Simulation summary

When a Ni-on-Ag substitution in BaSrPdAg (F-43m, no. 216) (1 in 8) is calculated with WC, the electronic DOS in a window of about ±0.4 eV centered on the Fermi energy is 0.498 states/eV per atom.